Computed values

According to PBE0, tantalum at the hafnium position (Ta_Hf) in hafnium oxide [Pca21] has an E(+1/0) - E_VBM of 5.06 eV and an E(0/-1) - E_VBM of 5.56 eV.

At the HSE06 level, a hydrogen interstitial defect (H_i) in wurtzite-stannite copper zinc germanium sulfide shows an E(+1/-1) - E_VBM of 1.09 eV and an E_CBM - E(+1/-1) of 0.69 eV.